formula, symmetry, system, method, remark, result
tetragonal Ni6AgBi, "P4/mmm, No. 123", -, HSE, -, theoretical band-gap energy 0.00 eV
monoclinic Ag2Au7Cu, "Pm, No. 6", -, EAM (force field), -, V/N 16.4 Å^3/atom
Cu3AsSe4, I-42m, "P substituting for Se, 1 in 16", HSE, -, electronic DOS in a window of about ±0.4 eV centered on the Fermi energy 0.193 states/eV per atom
FeNi6, Immm, -, GGA-PBEsol, -, E_form -0.03 eV atom⁻¹
tetragonal Sc2MoGa5, "I4mm, No. 107", "neutral V_Sc defect, supercell size: 32 atoms", r²SCAN, -, mean radial displacement of the defect's first coordination shell (positive outward) -0.079 Å; largest displacement magnitude among host-lattice atoms 0.185 Å
Zr2TiSn2Se10, C2/m, -, N12, -, theoretical band-gap energy 0.16 eV
tetragonal BaSr2Sc2O6, "I4/mmm, No. 139", "neutral Sr_i defect, 33-atom supercell, referenced to the pure elements", HSE, doubtful: it includes the strain energy of another functional's geometry, defect formation enthalpy ΔH_f 5.26 eV
triclinic CrVMoO7, "P-1, No. 2", "Mn_Cr defect, 1/4 substitution", HSE, -, theoretical largest spacing between adjacent energy levels near the Fermi level 2.806 eV; theoretical E_gap (HOMO-LUMO) 2.806 eV; total spin moment per cell 13 μB; largest single-site spin moment (m_max) 3.468 μB
hexagonal Y3RuGa3Ge2, "P-62m, No. 189", "(10-10) facet, film 11.9 angstroms in thickness", r²SCAN, -, work function 3.11 eV
monoclinic ordered Ge0.75Si0.25C, "Pm, No. 6", -, SOGGA, -, electronic DOS in a window of about ±0.4 eV centered on the Fermi energy 0.233 states/eV per atom
Mo2VSnS8, P3m1, "neutral Mo vacancy (site 2 of 2), 36-atom cell", r²SCAN+rVV10, -, mean radial displacement of the defect's first coordination shell (positive outward) 0.061 Å; largest displacement magnitude among host-lattice atoms 0.332 Å
cubic Ba2LaFeO6, "Fm-3m, No. 225", "Rb_Ba defect, 1/8 substitution", GGA-PBEsol, not the ground state, theoretical largest spacing between adjacent energy levels near the Fermi level 0.511 eV; theoretical E_gap (HOMO-LUMO) 0.000 eV
HfMo2, Fd-3m, "neutral Hf vacancy, 24-atom cell, Hf-rich", PET-OMat-S (machine-learned potential), -, defect formation enthalpy ΔH_f 4.85 eV
orthorhombic YGe, "Pnma, No. 62", "Sb_Ge defect, 1/16 substitution", SOGGA, -, electronic DOS in a window of about ±0.4 eV centered on the Fermi energy 0.492 states/eV per atom
trigonal CoNi6Ge4, "P3m1, No. 156", "neutral V_Ge defect (next to 8 Ni), 33-atom supercell, referenced to the pure elements", rev-vdW-DF2, doubtful: it includes the strain energy of another functional's geometry, defect formation enthalpy ΔH_f 2.51 eV
tetragonal Y2Pt4Ga3Si, "P-4m2, No. 115", "In_Si defect, 1/4 substitution", GGA-PBEsol, -, electronic DOS in a window of about ±0.4 eV centered on the Fermi energy 0.471 states/eV per atom
orthorhombic HfCoGe, "Pnma, No. 62", "(0 0 1) facet, film 14.2 angstroms in thickness", MS1, doubtful: it includes the strain energy of another functional's geometry, surface energy per unit area 2.69 J m-2
Hf4ZrBN4, I4/m, -, AM05, doubtful: it includes the strain energy of another functional's geometry, enthalpy of mixing ΔH_mix from the I4/m end members Hf5BN4 and Zr5BN4 1.587 meV per atom
Zr6Ga2Al, P-62m, -, r²SCAN, -, cell length a 7.565 Å; c-axis length 3.798 Å; volumetric mass density 6.298 g/cm^3; mean nearest-neighbour distance 2.854 Å; minimum nearest-neighbour distance 2.778 Å
orthorhombic Re3Ru, "Imm2, No. 44", "(1 0 0) facet, film 5.5 angstroms in thickness", GGA-PBEsol, -, theoretical band-gap energy 0.00 eV
monoclinic Cs2Pb2STe2, "C2/m, No. 12", "neutral V_Cs defect, 28-atom supercell, referenced to the pure elements", PET-OMat-S (machine-learned potential), -, defect formation enthalpy ΔH_f 2.02 eV
trigonal TiV8Mo3, "P3m1, No. 156", "Nb_V defect (site 1 of 4), 1/24 substitution", HSE, -, electronic DOS in a window of about ±0.4 eV centered on the Fermi energy 0.453 states/eV per atom
MnCo5, P4/mmm, "(110) surface, 5.2 Å film", HSE03, doubtful: it includes the strain energy of another functional's geometry, surface energy per unit area 1.12 J m-2
monoclinic Mn2TiS4, "C2/m, No. 12", "(0 1 0) facet, film 4.9 angstroms in thickness", GGA-PBEsol, -, work function 5.12 eV